## HfZrO4 (Pc), lanthanum–fluorine complex (La(Hf)–F(O)), polar orthorhombic phase, Hf and Zr in alternate (001) planes, charge +1, spin 1/2, on the O site with 1 Hf and 2 Zr at a mean 2.11 Å, about C1 symmetry, nucleus: Zr with 7 O at 2.01 to 2.35 Å, 2.11 Å from the atom with the most spin
r²SCAN on HSE06 geometries results
remark: a lower, rearranged state exists; the isotropic part lacks core polarization; in a test radical the isotropic part was over 25% off the all-electron value
axial ⁹¹Zr hyperfine coupling b (A∥ = a + 2b): 0.79 MHz

## monoclinic ZrO2 (P21/c), Nb on Zr's site next to Sc on Zr's site, charge +1, spin 1/2, about C1 symmetry, nucleus: Zr with 7 O at 2.04 to 2.27 Å, 2.18 Å from the atom with the most spin
DFT-HSE06 results
remark: a lower, rearranged state exists; the isotropic part lacks core polarization
axial ⁹¹Zr hyperfine coupling b (A∥ = a + 2b): 0.50 MHz

## zircon-type ZrSiO4, lanthanum–lanthanum complex (La(Zr)–La(Zr)), charge -1, spin 1/2, about Cs symmetry, nucleus: Zr with 8 O at 2.08 to 2.32 Å, 4.53 Å from the atom with the most spin
PBEsol on HSE06 geometries results
remark: the isotropic part lacks core polarization
axial ⁹¹Zr hyperfine coupling b (A∥ = a + 2b): -2.60 MHz